First-principles data

According to BEEF-vdW, a slab cut parallel to the (110) plane of ScAuAgGa (≈9 Å thick, Ag → Cu substitution at the outermost Ag sites) has a calculated band gap of 0.00 eV.